DFT (r2SCAN) run on RbNp2F8 (space group C2/m) finished: magnetisation = 0.47 T, spin polarisation at Fermi level = 100 %
DFT (r2SCAN) run on intermetallic NiRh₉Pt₂ (space group P4/mmm, tetragonal) finished: magnetisation = 0.25 T, spin polarisation at Fermi level = -5 %
DFT (r2SCAN) run on intermetallic ZrTi₅Co₆ (space group Cmmm, orthorhombic) finished: magnetisation = 0.38 T, spin polarisation at Fermi level = 61 %
r²SCAN+U+rVV10 run on potassium cobalt scandium chloride (KCoScCl₆) (space group C2, monoclinic) finished: magnetisation = 0.15 T
DFT (r2SCAN) run on PuZnAsO (space group R3̄m, rhombohedral) finished: magnetisation = 0.79 T, spin polarisation at Fermi level = 100 %
DFT (r2SCAN) run on intermetallic WRhPt₄ (space group Pmmm, orthorhombic) finished: magnetisation = 0.18 T, spin polarisation at Fermi level = -3 %
DFT (r2SCAN) run on potassium palladium plutonium oxide (K₃PdPu₂O₉) (space group P3̄m1, trigonal) finished: magnetisation = 0.28 T, spin polarisation at Fermi level = 100 %
DFT (r2SCAN) run on Ni2Pd5 (space group C2/c) finished: magnetisation = 0.42 T, spin polarisation at Fermi level = -64 %
DFT (r2SCAN) run on magnesium titanium sulfide (MgTi₂S₄) (space group C2/m, monoclinic) finished: magnetisation = 0.18 T, spin polarisation at Fermi level = 87 %
r²SCAN+U run on rubidium lithium plutonium oxide (RbLiPuO₃) (space group P2₁/m, monoclinic) finished: magnetisation = 0.46 T
r²SCAN+U+rVV10 run on NiCl₃ (nickel trichloride) (space group P312, trigonal) finished: magnetisation = 0.046 T
DFT (r2SCAN) run on zirconium boride (Zr₃B₄) (space group Immm, orthorhombic) finished: magnetisation = 0.033 T, spin polarisation at Fermi level = -29 %
DFT (r2SCAN) run on europium ruthenium germanide (EuRuGe) (space group P4/nmm, tetragonal) finished: magnetisation = 1.28 T, spin polarisation at Fermi level = 67 %
r²SCAN+rVV10 run on Cs₂RhBr₄F₂ (space group I4/mmm, tetragonal) finished: magnetisation = 0.043 T
DFT (r2SCAN) run on cobalt gallium germanide (Co₅Ga₄Ge) (space group P4/mmm, tetragonal) finished: magnetisation = 0.11 T, spin polarisation at Fermi level = 10 %
DFT (r2SCAN) run on Hf3Pd2Zn (space group P4mm) finished: magnetisation = 0.061 T, spin polarisation at Fermi level = -11 %